formula  space group  case  theory  work function [eV]
Cu3 Mg1 Zn2  -  film, in (101̄0) orientation,, about 11 Å thick, with Ni for the outermost Cu  r²SCAN  4.27
Pd1 Pt3  P6₃/mmc, hexagonal  (0001) face, 9.3 Å film  DFT-LDA  5.96
Ag4 Ca5 Pd1  P4/mmm, tetragonal  (110) face, 10.2 Å film  GGA-PBEsol  2.80
Ni2 Pd1 Zn3  -  film, in (110) orientation,, about 8 Å thick  GGA-PBEsol  4.62
La2 O1 Sn1  -  film, in (001) orientation,, about 9 Å thick (on the ordered crystal's own axes)  GGA-PBEsol  3.25
Cu1 La2 Sn6  Amm2, orthorhombic  (010) face, 4.5 Å film  GGA-PBEsol  4.17
C2 Ge1 V4 Zn1  P6̄m2, hexagonal  (112̄0) face, 7.3 Å film  MVS  4.03
Ag8Zn2Ga  -  (001) film, about 12 Å thick (on the ordered crystal's own axes), with Au for the outermost Ag  GGA-PBEsol  4.58
Au3 Bi1 Mg2  P4/mmm, tetragonal  (101) face, 9.5 Å film  GGA-PBEsol  3.94
Sn1 Ta1  -  film, in (001) orientation,, about 11 Å thick  DFT-LDA  4.54
half-Heusler MgCuSb  -  (110) face, 6.5 Å film  r²SCAN  4.25
Au1 Ba1 In2 Si1  I4mm, tetragonal  (100) face, 4.6 Å film  HSE  3.59